DFT results

DFT (r2SCAN) predicts that Ag2F6In [P2_1/c] has a transport spin polarisation of -100 %.
DFT (r2SCAN) gives CuLaNO [P4/nmm] a transport spin polarisation of -100 %.
DFT (r2SCAN) gives Na3Pu2VSe6 [C2/m] a transport spin polarisation of 100 %.
r2SCAN+rVV10 predicts that LiRb3Se6U2 [C2/m] has a transport spin polarisation of 100 %.
DFT (r2SCAN) gives K3Sr(BO3)2 [P-3m1] a transport spin polarisation of -100 %.
DFT (r2SCAN) predicts that KCuCrSe3 [P21/m] has a transport spin polarisation of -6 %.
DFT (r2SCAN) predicts that BaRhOF4 [Pbcm] has a transport spin polarisation of -100 %.
r2SCAN+U gives F12MgRb2V3 [C2/m] a transport spin polarisation of 100 %.
DFT (r2SCAN) gives Ce2CuS4 [P21/m] a transport spin polarisation of 1 %.
r2SCAN+rVV10 predicts that I6PuSn2 [C2/m] has a transport spin polarisation of -40 %.
DFT (r2SCAN) gives Na5Os3O12 [P31m] a transport spin polarisation of -100 %.
r2SCAN+rVV10 predicts that Ce3Cs2S6 [C2/m] has a transport spin polarisation of 100 %.
r2SCAN+U+rVV10 predicts that RbV2Br6 [C2/m] has a transport spin polarisation of 100 %.
r2SCAN+U+rVV10 predicts that KHgMnBr6 [P-31c] has a transport spin polarisation of 100 %.
r2SCAN+rVV10 gives BeKTe3Ti [P2_1/m] a transport spin polarisation of 100 %.
r2SCAN+rVV10 gives Na3PaTe6Ti2 [C2/m] a transport spin polarisation of 100 %.
r2SCAN+U predicts that Ti2O3F [Pmn21] has a transport spin polarisation of 100 %.
DFT (r2SCAN) predicts that FeHC5O4 [C2/m] has a transport spin polarisation of -100 %.
DFT (r2SCAN) predicts that Rb2Am3O6 [C2/m] has a transport spin polarisation of 100 %.
r2SCAN+rVV10 predicts that MoNb4S10 [R3m] has a transport spin polarisation of 21 %.
DFT (r2SCAN) predicts that Mn3N8Sr8 [C2/m] has a transport spin polarisation of -99 %.
r2SCAN+rVV10 gives NbTe2 [R-3m] a transport spin polarisation of 5 %.
r2SCAN+U+rVV10 gives Cl6Cs2NaNi [P-3m1] a transport spin polarisation of 100 %.
r2SCAN+U predicts that Li2O15V6 [C2/m] has a transport spin polarisation of 100 %.
r2SCAN+U+rVV10 predicts that Cl6Cu2HgNa [C2/c] has a transport spin polarisation of -100 %.
DFT (r2SCAN) gives Ba5LiNb4O15 [R-3m] a transport spin polarisation of 97 %.
r2SCAN+rVV10 predicts that K3Pu3SbSe8 [R-3m] has a transport spin polarisation of 100 %.
DFT (r2SCAN) gives In11Sr28 [Imm2] a transport spin polarisation of 97 %.
r2SCAN+U gives NaO4Ti2 [Pnma] a transport spin polarisation of 100 %.
r2SCAN+rVV10 predicts that EuSn2Br6 [R-3m] has a transport spin polarisation of -9 %.
r2SCAN+rVV10 predicts that Cs3LiSe6U2 [C2/m] has a transport spin polarisation of 100 %.
r2SCAN+U+rVV10 predicts that RbTl2MnI6 [P1] has a transport spin polarisation of -7 %.